Formula  Case  Theory  Remark  Result
hydroxylated bixbyite In2O3(111), with 3.4 bridging OH per nm²  N atom (in C4H13N2Si; bonded to 2 C and Si) of the adsorbed product of the step O-H* + SiH(NMe2)3 → O-SiH(NMe2)2* + HNMe2, coverage 0.56 per nm²  r2SCAN on r2SCAN+rVV10 geometries  the product may have lower forms  ground-state q_Bader(N) -1.58 e; atoms-in-molecules (AIM) charge on N with the core vacancy present and its charge counted -1.34 e; core-hole-induced increase in the adsorbate's Bader electron count (overestimates CT) 0.14
alpha-cristobalite SiO2 (101) surface carrying 4.9 × 10¹⁴ single silanols/cm²  band of the Si-O stretch of OH bonded to Hf and Si (one mode per cell) at the reacting site after the step Hf-O-H* + SiMe3(NMe2) → Hf-O-SiMe3* + HNMe2 (earlier: HfCl4 binds at O-H and loses Cl as HCl, then H2O replaces the grafted group's Cl with OH, releasing HCl (three times)), 1.6 nm² cell  DFT (PBEsol)  not checked against measurements; another conformer than in r2SCAN+rVV10; a dipole slope is far from the other methods'; the product may have lower forms  IR band intensity per simulation cell (electric field along the surface normal) 72 km/mol
clean InAs(110)  reaction AsH2C(CH3)3(g) → AsHC(CH3)3* + H* (dissociative adsorption; AsHC(CH3)3 goes to the In atom and H to the As atom) at two bonded surface atoms (bare In and bare As), 1.57 nm² cell  transition-state theory on ωB97M-V//r2SCAN+rVV10  r2SCAN+rVV10 missed its lab check on barriers  log10 of the rate constant in s⁻¹ from the adsorbed state at 400 °C 1.4; log10 of the rate constant in s⁻¹ from the adsorbed state at 550 °C 3.5; log10 of the rate constant in s⁻¹ from the adsorbed state at 700 °C 5.0
amorphous indium-gallium oxide (1:1 In:Ga)  O atom (bonded to 3 In and 1 Ga; 3.31 Å from the defect) at an O vacancy holding one H (charge -1; as H on metal; the missing O was bonded to 2 In and 2 Ga; nearest metals Ga at 1.9 Å, In at 2.1 Å, In at 2.2 Å, Ga at 2.3 Å and Ga at 3.6 Å)  r2SCAN meta-GGA  such values missed their lab check; a learned potential made the glass; metals trap two of the electrons, and in HSE06 such forms are almost never as stable as charge +1  ¹⁷O NMR quadrupolar coupling parameter C_Q -2.02 MHz; EFG asymmetry parameter η 0.49